Calculated properties

## La2Zn3 [Fdd2, orthorhombic]
r²SCAN results
ω_p: 2.39 eV
root-mean-square Fermi velocity: 2.30 ×10⁵ m/s
resistivity–mean free path product (ρλ): 20.9 ×10⁻¹⁶ Ω m²
lowest Drude plasma frequency: 2.13 eV
ħω_p (max): 2.65 eV
ρ_0λ along the best axis: 17.4 ×10⁻¹⁶ Ω m²

## La6RhIr2 [C2/c, monoclinic]
r²SCAN results
ω_p: 2.04 eV
root-mean-square Fermi velocity: 2.65 ×10⁵ m/s
resistivity–mean free path product (ρλ): 33.9 ×10⁻¹⁶ Ω m²
lowest Drude plasma frequency: 1.91 eV
ħω_p (max): 2.17 eV
ρ_0λ along the best axis: 30.6 ×10⁻¹⁶ Ω m²

## Sc2NiPt3 [Cmmm]
r²SCAN results
ω_p: 4.20 eV
root-mean-square Fermi velocity: 5.51 ×10⁵ m/s
resistivity–mean free path product (ρλ): 16.7 ×10⁻¹⁶ Ω m²
lowest Drude plasma frequency: 3.62 eV
ħω_p (max): 4.55 eV
ρ_0λ along the best axis: 14.7 ×10⁻¹⁶ Ω m²

## Ca2MgPt3Zn4 [P-4m2, tetragonal]
r²SCAN results
ω_p: 4.26 eV
root-mean-square Fermi velocity: 6.10 ×10⁵ m/s
resistivity–mean free path product (ρλ): 17.3 ×10⁻¹⁶ Ω m²
lowest Drude plasma frequency: 3.69 eV
ħω_p (max): 4.52 eV
ρ_0λ along the best axis: 15.4 ×10⁻¹⁶ Ω m²

## SrMgPt2Al [I-4m2, tetragonal]
r²SCAN results
ω_p: 5.24 eV
root-mean-square Fermi velocity: 7.47 ×10⁵ m/s
resistivity–mean free path product (ρλ): 14.3 ×10⁻¹⁶ Ω m²
lowest Drude plasma frequency: 5.09 eV
ħω_p (max): 5.53 eV
ρ_0λ along the best axis: 14.2 ×10⁻¹⁶ Ω m²

## Ba2Sn3Bi4 [P-1, triclinic]
r2SCAN+rVV10 results
ω_p: 3.39 eV
root-mean-square Fermi velocity: 5.80 ×10⁵ m/s
resistivity–mean free path product (ρλ): 27.1 ×10⁻¹⁶ Ω m²
lowest Drude plasma frequency: 2.48 eV
ħω_p (max): 4.13 eV
ρ_0λ along the best axis: 19.3 ×10⁻¹⁶ Ω m²

## Pt4Au2Si7 [C2/m]
r²SCAN results
ω_p: 3.57 eV
root-mean-square Fermi velocity: 7.05 ×10⁵ m/s
resistivity–mean free path product (ρλ): 29.5 ×10⁻¹⁶ Ω m²
lowest Drude plasma frequency: 1.54 eV
ħω_p (max): 5.36 eV
ρ_0λ along the best axis: 13.8 ×10⁻¹⁶ Ω m²

## SrPdGe2Si [I4mm]
r²SCAN results
ω_p: 5.33 eV
root-mean-square Fermi velocity: 8.06 ×10⁵ m/s
resistivity–mean free path product (ρλ): 14.9 ×10⁻¹⁶ Ω m²
lowest Drude plasma frequency: 4.42 eV
ħω_p (max): 5.73 eV
ρ_0λ along the best axis: 13.6 ×10⁻¹⁶ Ω m²

## BaPd2Ge [Cmcm, orthorhombic]
r²SCAN results
ω_p: 3.81 eV
root-mean-square Fermi velocity: 5.74 ×10⁵ m/s
resistivity–mean free path product (ρλ): 21.6 ×10⁻¹⁶ Ω m²
lowest Drude plasma frequency: 1.32 eV
ħω_p (max): 4.70 eV
ρ_0λ along the best axis: 14.6 ×10⁻¹⁶ Ω m²

## Ta2Fe3Rh [P63/mmc, hexagonal]
r²SCAN results
ω_p: 2.39 eV
root-mean-square Fermi velocity: 1.87 ×10⁵ m/s
resistivity–mean free path product (ρλ): 18.0 ×10⁻¹⁶ Ω m²
lowest Drude plasma frequency: 1.83 eV
ħω_p (max): 2.62 eV
ρ_0λ along the best axis: 15.8 ×10⁻¹⁶ Ω m²

## CuMnSe2 [P-4m2, tetragonal]
r²SCAN results
ω_p: 3.47 eV
root-mean-square Fermi velocity: 4.87 ×10⁵ m/s
resistivity–mean free path product (ρλ): 21.5 ×10⁻¹⁶ Ω m²
lowest Drude plasma frequency: 3.19 eV
ħω_p (max): 3.59 eV
ρ_0λ along the best axis: 20.0 ×10⁻¹⁶ Ω m²

## CsCl-type TmZn
r²SCAN results
ω_p: 4.83 eV
root-mean-square Fermi velocity: 5.10 ×10⁵ m/s
resistivity–mean free path product (ρλ): 11.2 ×10⁻¹⁶ Ω m²

## CaNiIrSi2 [I-4m2, tetragonal]
r²SCAN results
ω_p: 3.98 eV
root-mean-square Fermi velocity: 4.90 ×10⁵ m/s
resistivity–mean free path product (ρλ): 16.5 ×10⁻¹⁶ Ω m²
lowest Drude plasma frequency: 3.91 eV
ħω_p (max): 4.11 eV
ρ_0λ along the best axis: 16.1 ×10⁻¹⁶ Ω m²

## Ba2IrAuZn6 [Fm-3m, cubic]
r²SCAN results
ω_p: 2.05 eV
root-mean-square Fermi velocity: 3.09 ×10⁵ m/s
resistivity–mean free path product (ρλ): 43.6 ×10⁻¹⁶ Ω m²

## Ca2NiGa [R3m, rhombohedral]
r2SCAN+rVV10 results
ω_p: 4.54 eV
root-mean-square Fermi velocity: 5.16 ×10⁵ m/s
resistivity–mean free path product (ρλ): 13.4 ×10⁻¹⁶ Ω m²
lowest Drude plasma frequency: 4.19 eV
ħω_p (max): 4.70 eV
ρ_0λ along the best axis: 12.5 ×10⁻¹⁶ Ω m²

## Cu2Au2Ga [Cmc21]
r²SCAN results
ω_p: 5.93 eV
root-mean-square Fermi velocity: 8.43 ×10⁵ m/s
resistivity–mean free path product (ρλ): 12.3 ×10⁻¹⁶ Ω m²
lowest Drude plasma frequency: 4.72 eV
ħω_p (max): 6.46 eV
ρ_0λ along the best axis: 10.1 ×10⁻¹⁶ Ω m²

## Ir2Al5 [Cccm, orthorhombic]
r²SCAN results
ω_p: 4.58 eV
root-mean-square Fermi velocity: 7.41 ×10⁵ m/s
resistivity–mean free path product (ρλ): 18.3 ×10⁻¹⁶ Ω m²
lowest Drude plasma frequency: 3.02 eV
ħω_p (max): 5.20 eV
ρ_0λ along the best axis: 14.0 ×10⁻¹⁶ Ω m²

## Hf2WSi2 [P4/mbm, tetragonal]
r²SCAN results
ω_p: 2.54 eV
root-mean-square Fermi velocity: 4.13 ×10⁵ m/s
resistivity–mean free path product (ρλ): 33.4 ×10⁻¹⁶ Ω m²
lowest Drude plasma frequency: 2.43 eV
ħω_p (max): 2.59 eV
ρ_0λ along the best axis: 33.3 ×10⁻¹⁶ Ω m²

## BaV7O9 [P4/mmm, tetragonal]
r2SCAN+U results
ω_p: 1.54 eV
root-mean-square Fermi velocity: 2.87 ×10⁵ m/s
resistivity–mean free path product (ρλ): 60.8 ×10⁻¹⁶ Ω m²
lowest Drude plasma frequency: 0.01 eV
ħω_p (max): 1.89 eV
ρ_0λ along the best axis: 40.5 ×10⁻¹⁶ Ω m²

## Ta2CoNiIr2Zn2 [P-4m2, tetragonal]
r²SCAN results
ω_p: 3.42 eV
root-mean-square Fermi velocity: 3.79 ×10⁵ m/s
resistivity–mean free path product (ρλ): 16.3 ×10⁻¹⁶ Ω m²
lowest Drude plasma frequency: 3.40 eV
ħω_p (max): 3.46 eV
ρ_0λ along the best axis: 16.3 ×10⁻¹⁶ Ω m²

## HfTi2Ni2Pd2As4 [Pm, monoclinic]
r²SCAN results
ω_p: 0.74 eV
root-mean-square Fermi velocity: 1.72 ×10⁵ m/s
resistivity–mean free path product (ρλ): 167 ×10⁻¹⁶ Ω m²
lowest Drude plasma frequency: 0.54 eV
ħω_p (max): 0.96 eV
ρ_0λ along the best axis: 106 ×10⁻¹⁶ Ω m²

## NbW2Mo3 [Imma, orthorhombic]
r²SCAN results
ω_p: 7.03 eV
root-mean-square Fermi velocity: 8.27 ×10⁵ m/s
resistivity–mean free path product (ρλ): 8.73 ×10⁻¹⁶ Ω m²
lowest Drude plasma frequency: 6.97 eV
ħω_p (max): 7.09 eV
ρ_0λ along the best axis: 8.57 ×10⁻¹⁶ Ω m²

## V2CrGa [Ama2, orthorhombic]
r²SCAN results
ω_p: 2.35 eV
root-mean-square Fermi velocity: 2.01 ×10⁵ m/s
resistivity–mean free path product (ρλ): 19.8 ×10⁻¹⁶ Ω m²
lowest Drude plasma frequency: 2.23 eV
ħω_p (max): 2.56 eV
ρ_0λ along the best axis: 17.6 ×10⁻¹⁶ Ω m²

## YSc2HfP4 [P2/m, monoclinic]
r²SCAN results
ω_p: 4.27 eV
root-mean-square Fermi velocity: 8.18 ×10⁵ m/s
resistivity–mean free path product (ρλ): 22.2 ×10⁻¹⁶ Ω m²
lowest Drude plasma frequency: 4.25 eV
ħω_p (max): 4.30 eV
ρ_0λ along the best axis: 22.0 ×10⁻¹⁶ Ω m²

## MgNbPtCu [F-43m, cubic]
r²SCAN results
ω_p: 1.43 eV
root-mean-square Fermi velocity: 2.31 ×10⁵ m/s
resistivity–mean free path product (ρλ): 70.1 ×10⁻¹⁶ Ω m²

## Ac3Al4Si6 [P-3m1, trigonal]
r²SCAN results
ω_p: 3.94 eV
root-mean-square Fermi velocity: 6.57 ×10⁵ m/s
resistivity–mean free path product (ρλ): 22.5 ×10⁻¹⁶ Ω m²
lowest Drude plasma frequency: 1.01 eV
ħω_p (max): 4.77 eV
ρ_0λ along the best axis: 15.5 ×10⁻¹⁶ Ω m²

## AmAgZnP2 [P3m1, trigonal]
r²SCAN results
ω_p: 3.00 eV
root-mean-square Fermi velocity: 3.78 ×10⁵ m/s
resistivity–mean free path product (ρλ): 21.4 ×10⁻¹⁶ Ω m²
lowest Drude plasma frequency: 2.69 eV
ħω_p (max): 3.15 eV
ρ_0λ along the best axis: 20.0 ×10⁻¹⁶ Ω m²

## ScTi4Rh5 [P4/mmm, tetragonal]
r²SCAN results
ω_p: 4.03 eV
root-mean-square Fermi velocity: 3.01 ×10⁵ m/s
resistivity–mean free path product (ρλ): 9.92 ×10⁻¹⁶ Ω m²
lowest Drude plasma frequency: 3.54 eV
ħω_p (max): 4.26 eV
ρ_0λ along the best axis: 8.97 ×10⁻¹⁶ Ω m²

## Ti6FeIn2 [Amm2, orthorhombic]
r²SCAN results
ω_p: 1.05 eV
root-mean-square Fermi velocity: 0.99 ×10⁵ m/s
resistivity–mean free path product (ρλ): 48.2 ×10⁻¹⁶ Ω m²
lowest Drude plasma frequency: 0.87 eV
ħω_p (max): 1.16 eV
ρ_0λ along the best axis: 40.4 ×10⁻¹⁶ Ω m²

## EuNi2Si2 [I4/mmm, tetragonal]
r²SCAN results
ω_p: 3.90 eV
root-mean-square Fermi velocity: 3.29 ×10⁵ m/s
resistivity–mean free path product (ρλ): 11.6 ×10⁻¹⁶ Ω m²
lowest Drude plasma frequency: 3.32 eV
ħω_p (max): 4.16 eV
ρ_0λ along the best axis: 10.5 ×10⁻¹⁶ Ω m²

## NbV3Ru2 [Cmmm, orthorhombic]
r²SCAN results
ω_p: 4.54 eV
root-mean-square Fermi velocity: 4.43 ×10⁵ m/s
resistivity–mean free path product (ρλ): 12.3 ×10⁻¹⁶ Ω m²
lowest Drude plasma frequency: 4.03 eV
ħω_p (max): 4.80 eV
ρ_0λ along the best axis: 11.0 ×10⁻¹⁶ Ω m²

## Sc5NCl8 [C2/m, monoclinic]
r²SCAN results
ω_p: 1.88 eV
root-mean-square Fermi velocity: 3.42 ×10⁵ m/s
resistivity–mean free path product (ρλ): 52.3 ×10⁻¹⁶ Ω m²
lowest Drude plasma frequency: 0.22 eV
ħω_p (max): 3.24 eV
ρ_0λ along the best axis: 18.1 ×10⁻¹⁶ Ω m²